Calculated properties

- NbV2 in P6_3/mmc, substitutional Mn on the vanadium site (6-fold site), substitution level 1/24: DFT (r2SCAN) substitution energy -0.30 eV
- L12 Ir3Ti, substitutional In on the Ti site, substitution level 1/8: DFT (PBEsol) substitution energy 3.33 eV
- Cd5STe4 in Cm, P substituting for Te (site 4 of 4), 1 in 12: DFT (PBEsol) substitution energy 1.41 eV
- TiCuAl in I4mm, Au substituting for Cu, 1 in 9: DFT (r2SCAN) substitution energy -0.39 eV